Simulation summary

Task: estimate the PET-MAD-S 1.6 (machine-learned potential) result for Sc4Y2AsS5 (space group P1).
Answer: shear sound speed (polycrystalline) 3.501 km s⁻¹ and ΘD (elastic) 431.5 K

Q: What does r²SCAN give for the (111) facet of Al2Y6C (space group Fm-3m) (16.6 Å slab)?
A: The mean NN distance is 2.609 angstrom, the distance between the top and bottom atomic planes of the slab is 14.15 angstrom and the smallest interatomic separation is 2.366 angstrom.

Q: What does HSEsol give for a neutral Na vacancy in K2NaBi (space group P63/mmc) (32-atom cell)?
A: The total spin magnetic moment of the cell is 3 μ_B and the largest on-site spin moment is 0.270 μ_B.

Q: What does HSE give for the (10-10) facet of Mg2K2Si2O7 (space group P-31m) (4.4 Å slab)?
A: The ionization energy is 5.07 eV.

Q: What does r2SCAN+D3(BJ)-ATM give for substitutional Ba on the Cs site in ZrCs2Br5I (space group I4mm) (1/8 substitution)?
A: The substitution energy is -0.50 eV.

Q: What does PBEsol+SOC give for the (110) facet of Ir2FeMg (space group Fm-3m) (4.3 Å slab)?
A: The near-Fermi-level density of states (DOS, window half-width ≈ 0.2 eV) is 1.059 states/eV per atom, the largest on-site spin moment is 2.342 μ_B and the largest orbital moment magnitude on any atom is 0.130 μ_B.

Task: estimate the r2SCAN+rVV10 result for CrZr6N7 (space group R-3m).
Answer: near-Fermi-level density of states (DOS, window half-width ≈ 0.4 eV) 0.294 states/eV per atom, spin polarization around the Fermi energy -5.40 % and largest on-site spin moment 2.399 μ_B

Task: estimate the r2SCAN+rVV10 result for Ni substituting for Au in Nb2Ru2Au (space group P4/mbm) (1 in 6).
Answer: near-Fermi-level density of states (DOS, window half-width ≈ 0.4 eV) 0.611 states/eV per atom

Task: estimate the r²SCAN result for Ni4Ti3Si4 (space group C2/m).
Answer: a-axis length 7.287 angstrom, unit-cell edge length b 12.11 angstrom and c 3.705 angstrom

Task: estimate the HISS result for the (110) facet of Au2ZrMg3 (space group Pmc2_1) (8.1 Å slab) (remark: doubtful: it includes the strain energy of another functional's geometry).
Answer: surface energy γ 1.23 J/m²

Q: What does vdW-DF-cx give for the (110) facet of PtMgAs (space group F-43m) (6.4 Å slab) (remark: doubtful)?
A: The near-Fermi-level density of states (DOS, window half-width ≈ 0.2 eV) is 0.464 states/eV per atom.

Q: What does r²SCAN give for Ga3Y2LaN6 (space group C2)?
A: The formation energy per atom is -1.16 eV/atom.

Task: estimate the rVV10 result for a neutral Hf-on-V antisite in HfVS4 (space group P-3m1) (36-atom cell) (remark: doubtful: the cells may differ in a second way, such as a distortion that only some of them made, so their differences needn't come from the stated change).
Answer: largest displacement magnitude among host-lattice atoms 0.148 angstrom

Q: What does WC give for the (10-10) facet of Ni2W (space group P6/mmm) (10.5 Å slab)?
A: The work function φ is 4.92 eV.

Q: What does HSE give for Cr2SrKRbO8 (space group R3m) (remark: doubtful)?
A: The hole conductivity effective mass (directional harmonic mean) is 2.858 mₑ.

Q: What does r²SCAN give for neutral C at an interstitial site in Ta3As (space group P1) (32-atom supercell, As-rich conditions)?
A: The ΔEf is 0.66 eV.